Simulation summary

## P2Se (Pm)
r2SCAN+rVV10 shifted to the HSE06 gap results
computed onset–gap separation (E_onset − E_gap): 0.52 eV
energy at which direct absorption first reaches 10 per micrometre: 2.59 eV
optical absorption coefficient for vertical transitions at a wavelength of 589 nm: 1.8 per μm
η_max of an ideal 0.5 μm thick solar cell (direct transitions only): 16.4 %